| Crystal | Case | Functional | Remark | Passivation reaction energy (negative if exothermic) exchanging atoms with N2 molecules and graphite (Fermi level at mid-gap of 4H-SiC) [eV] |
|---|---|---|---|---|
| C dangling bond (backed by three C, a C on a Si site of the top layer) with N in place of the C near the interface of SiO2 on the polar faces of 4H-SiC (model 4) | depth 1.1 Å in the 4H-SiC, SiO2 on Si-face (0001), interface 1 | HSE06 | one site in one model; not checked against measurements | 0.51 |